Calculated properties

Task: estimate the HSE06 result for MgSc4PtCu2 in No. 166.
Answer: theoretical band gap 0.00 eV

Task: estimate the HSEsol result for tetragonal double perovskite Cs2AgAuCl6.
Answer: theoretical band gap 1.80 eV

Task: estimate the HSE06 result for YbScBi4O8I2 in No. 139 (remark: 4f levels left out).
Answer: theoretical band gap 0.00 eV

Q: What does r²SCAN+rVV10 give for the (110) surface of Mg2NbIr in F-43m (4.5 Å film)?
A: The theoretical band gap is 0.00 eV.

Q: What does HSE06 give for Sc3Pt2 in No. 164?
A: The theoretical band gap is 0.00 eV.

Task: estimate the HSEsol result for a (010) slab of TiAlV2C4 in No. 12 (4.4 Å film).
Answer: theoretical band gap 0.00 eV

Q: What does HSE06 give for a (101) slab of NbNi4Al5 in No. 123 (8.4 Å film)?
A: The theoretical band gap is 0.00 eV.

Task: estimate the HSE03 result for a (11-20) slab of Hf2ZnN (about 10 Å thick (on the ordered crystal's own axes), with Mn for the outermost Zn).
Answer: theoretical band gap 0.00 eV

Task: estimate the PBEsol result for a (010) slab of Hf2Mo3Si4 in No. 14 (6.7 Å film).
Answer: theoretical band gap 0.00 eV

Task: estimate the PBEsol result for double perovskite La2ZnPtO6.
Answer: theoretical band gap 1.70 eV

Task: estimate the HSE06 result for a (110) slab of Ta5Mo4Co (about 9 Å thick).
Answer: theoretical band gap 0.00 eV

Q: What does HSE06 give for a (100) slab of PbFCl-type NdSeF (4.0 Å film)?
A: The theoretical band gap is 2.82 eV.

Task: estimate the HSE06 result for the (110) surface of Hf3MnN in Cmcm (6.2 Å film).
Answer: theoretical band gap 0.00 eV

Q: What does HSE06 give for Ba2Sr2Zn3F14 in No. 143?
A: The theoretical band gap is 7.34 eV.

Task: estimate the HSE12 result for a (11-20) slab of ordered Mg0.5Cd0.5S0.5Se0.5 in No. 156 (10.4 Å film).
Answer: theoretical band gap 3.51 eV

Q: What does r²SCAN+rVV10 give for a (11-20) slab of LaMnSbO6 in No. 149 (10.2 Å film)?
A: The theoretical band gap is 1.59 eV.

Q: What does HSE06 give for a (010) slab of CdGe2O5 in No. 2 (9.9 Å film)?
A: The theoretical band gap is 3.31 eV.

Task: estimate the r2SCAN result for Ca2ZrSnP4 in No. 10.
Answer: theoretical band gap 0.00 eV

Q: What does HSE06 give for NiAsO4 in I41md?
A: The theoretical band gap is 1.18 eV.

Task: estimate the HISS result for MgCdZnTe3 in Imm2.
Answer: theoretical band gap 2.48 eV

Experimentally, bulk InAs0.4Sb0.6 (alloy, F-43m) has an optical gap of 0.1 eV (298 K, approximate composition of gap minimum; may be raised by Moss-Burstein shift, optical absorption).
Q: What does r2SCAN give for a (110) slab of ordered InAs0.4Sb0.6 in No. 12 (7.8 Å film)?
A: The theoretical band gap is 0.00 eV.

Task: estimate the MS-PBEl result for the (100) surface of TaCoNi2 in I-4m2 (7.2 Å film).
Answer: theoretical band gap 0.00 eV

Task: estimate the r²SCAN+D3(BJ)-ATM result for a (001) slab of Cs2VF4 in No. 139 (14.6 Å film) (remark: not the ground state; doubtful).
Answer: theoretical band gap 0.76 eV

Q: What does HSE06 give for a (10-11) slab of FeNi6 in No. 148 (8.2 Å film)?
A: The theoretical band gap is 0.00 eV.

Q: What does HSE06 give for a (100) slab of BaMgBiH in No. 129 (9.4 Å film)?
A: The theoretical band gap is 1.55 eV.

Q: What does B1WC give for Cs2BaZnCdS4 in Cm?
A: The theoretical band gap is 3.00 eV.

Q: What does PBEsol+DMFT give for WV3Se8 in Cm?
A: The theoretical band gap is 0.00 eV.

Task: estimate the HSE06 result for Na2AlScTeSe3 in No. 12.
Answer: theoretical band gap 1.35 eV

Task: estimate the LDA result for a two-dimensional crystal of Ta2ReS5Se in No. 8 (2 layers).
Answer: theoretical band gap 0.00 eV

Task: estimate the r2SCAN result for a (010) slab of FeZn2 in No. 63 (13.9 Å film).
Answer: theoretical band gap 0.00 eV

Task: estimate the r2SCAN result for Mg3La2Pd2 in No. 12.
Answer: theoretical band gap 0.00 eV

Q: What does HSE06 give for Sr2CrN3 in No. 2?
A: The theoretical band gap is 1.94 eV.